LAK on r2SCAN geometries predicts that an O atom (bonded to 2 Ga and 1 Zn; 2.78 Å from the defect) at an O vacancy (charge +2; the missing O was bonded to 2 Ga and 1 Zn; nearest metals Ga at 2.3 Å, Ga at 2.8 Å, Zn at 3.4 Å and In at 4.0 Å) in low-density amorphous InGaZnO4 (5.24 g/cm³) (remark: such values missed their lab check; a learned potential made the glass) has a quadrupole coupling C_Q of ¹⁷O of -4.59 MHz.